Calculated properties

- Ce1 Pt1 Zn1 (0 0 1) surface in #62, film thickness 4.0 Å: DFT-PBEsol mean nearest-neighbour distance 2.599 Å, film thickness (nucleus to nucleus) 3.600 Å, shortest nearest-neighbor distance 2.472 Å
- Ti7Ni6 in R-3m, (10-11) surface, 12.3 Å film: DFT (r2SCAN) mean nearest-neighbour distance 2.472 Å, film thickness (nucleus to nucleus) 11.62 Å, shortest nearest-neighbor distance 2.359 Å
- Fe1 Pt2 W1 (1 1 0) surface in #123, film thickness 7.7 Å: DFT (r2SCAN) mean nearest-neighbour distance 2.638 Å, film thickness (nucleus to nucleus) 5.738 Å, shortest nearest-neighbor distance 2.599 Å
- ZrRhZnIn in F-43m, (110) surface, 6.9 Å film: DFT (r2SCAN) mean nearest-neighbour distance 2.685 Å, film thickness (nucleus to nucleus) 5.362 Å, shortest nearest-neighbor distance 2.593 Å
- SmOF (samarium oxide fluoride) in #62, (0 1 0) facet, film thickness 5.6 Å: DFT-PBEsol mean nearest-neighbour distance 2.234 Å, film thickness (nucleus to nucleus) 3.934 Å, shortest nearest-neighbor distance 2.168 Å
- CaPbO<sub>3</sub> (calcium metaplumbate) in #62, (1 0 0) facet, film thickness 11.8 Å: hybrid DFT (HSE06) mean nearest-neighbour distance 2.143 Å, film thickness (nucleus to nucleus) 10.65 Å, shortest nearest-neighbor distance 2.021 Å
- Al2 Sc1 (10-10) surface in #194, film thickness 4.6 Å: DFT (r2SCAN) mean nearest-neighbour distance 2.748 Å, film thickness (nucleus to nucleus) 3.414 Å, shortest nearest-neighbor distance 2.536 Å
- La6 S2 Se1 Te3 (0 1 0) surface in #12, film thickness 12.9 Å: DFT (r2SCAN) mean nearest-neighbour distance 3.000 Å, film thickness (nucleus to nucleus) 11.37 Å, shortest nearest-neighbor distance 2.893 Å
- Hf1 O1 Ti2 (1 0 0) surface in #65, film thickness 4.6 Å: DFT (r2SCAN) mean nearest-neighbour distance 2.136 Å, film thickness (nucleus to nucleus) 2.660 Å, shortest nearest-neighbor distance 2.070 Å
- Cu1 Eu1 Ga3 (1 0 0) surface in #107, film thickness 8.4 Å: DFT-PBEsol (remark: not the ground state) mean nearest-neighbour distance 2.567 Å, film thickness (nucleus to nucleus) 6.495 Å, shortest nearest-neighbor distance 2.366 Å
- Ge3 S2 Se2 Sn1 (11-20) surface in #160, film thickness 9.8 Å: DFT-PBEsol mean nearest-neighbour distance 2.479 Å, film thickness (nucleus to nucleus) 7.976 Å, shortest nearest-neighbor distance 2.276 Å
- Ge3 Se3 Sn1 Te1 (0 1 0) surface in #8, film thickness 6.1 Å: DFT (r2SCAN) mean nearest-neighbour distance 2.540 Å, film thickness (nucleus to nucleus) 4.219 Å, shortest nearest-neighbor distance 2.296 Å
- Cu2In in Cmcm, (001) surface, 8.5 Å film: DFT (r2SCAN) mean nearest-neighbour distance 2.576 Å, film thickness (nucleus to nucleus) 7.087 Å, shortest nearest-neighbor distance 2.498 Å
- Au1 Sn1 (0 1 0) surface in #62, film thickness 10.7 Å: DFT-PBEsol mean nearest-neighbour distance 2.772 Å, film thickness (nucleus to nucleus) 8.742 Å, shortest nearest-neighbor distance 2.761 Å
- Mg2 Pt1 Sn1 (0001) surface in #194, film thickness 8.4 Å: DFT (r2SCAN) mean nearest-neighbour distance 2.717 Å, film thickness (nucleus to nucleus) 6.997 Å, shortest nearest-neighbor distance 2.670 Å
- Ba3MgAg2 in P4/mmm, (110) surface, 11.4 Å film: DFT (r2SCAN) mean nearest-neighbour distance 3.403 Å, film thickness (nucleus to nucleus) 9.133 Å, shortest nearest-neighbor distance 3.299 Å